Simulation summary

theta-Al$_2$O$_3$ in C2/m, aluminum vacancy complexed with substitutional nitrogen on the oxygen site, charge -1, spin 1/2, on the Al site with 4 O at a mean 1.77 Å and the O site with 3 Al at a mean 1.79 Å, about C1 symmetry, nucleus: O with 1 N at 1.35 Å and 1 Al at 1.95 Å, 1.35 Å from the atom with the most spin / DD-PBE0 on HSE06 geometries (remark: this charge is never the stable one) / Fermi contact hyperfine coupling a$_{iso}$ of ¹⁷O -41.1 MHz / ¹⁷O anisotropic HFCC A$_{aniso}$ (A∥ = A$_{iso}$ + 2A_aniso) -54.5 MHz / electric quadrupole interaction constant eQV_zz/h of O-17 -12.4 MHz / Voronoi spin population of the atom 0.302 electrons
monoclinic HfO2 in P21/c, Si on Hf's site next to Sn on Hf's site, charge -1, spin 1/2, about C1 symmetry, nucleus: O with 1 Si at 1.67 Å and 2 Hf at 2.35 to 2.45 Å, 2.86 Å from the atom with the most spin / PBEsol on HSE06 geometries (remark: this charge is never the stable one) / Fermi contact hyperfine coupling a$_{iso}$ of ¹⁷O -48.2 MHz / ¹⁷O anisotropic HFCC A$_{aniso}$ (A∥ = A$_{iso}$ + 2A_aniso) -4.33 MHz / electric quadrupole interaction constant eQV_zz/h of O-17 -4.97 MHz / Voronoi spin population of the atom 0.048 electrons
baddeleyite (ZrO$_2$), substitutional scandium on the zirconium site complexed with substitutional scandium on the zirconium site, charge -1, spin 1/2, about C1 symmetry, nucleus: O with 2 Sc at 2.15 to 2.19 Å and 1 Zr at 2.24 Å, with the most spin / r2SCAN on HSE06 geometries (remark: this charge is never the stable one; in a test radical the isotropic part was over 25% off the all-electron value) / Fermi contact hyperfine coupling a$_{iso}$ of ¹⁷O -88.3 MHz / ¹⁷O anisotropic HFCC A$_{aniso}$ (A∥ = A$_{iso}$ + 2A_aniso) -115 MHz